Compound & Symmetry & Theory & Result \\
\hline
dehydroxylated pyrophyllite (Al$_2$Si$_4$O$_{11}$) & P$\bar{1}$ & DFT-HSE06 & computed min. direct gap 6.13 eV \\
Zn$_2$Si$_2$As$_3$P & C2 & DFT-HSE06 & computed min. direct gap 1.78 eV; computed E$_g$ (with SOC) 1.73 eV \\
Ba$_2$ScO$_3$F & Immm & DFT-HSE06 & computed min. direct gap 4.67 eV \\
BaSrCaMoO6 & F-43m & DFT-HSE06 & computed min. direct gap 3.58 eV; computed E$_g$ (with SOC) 3.51 eV; mass density 5.30 g cm⁻³; E$_{hull}$ (compound itself excluded from the hull) 37 meV atom⁻¹ \\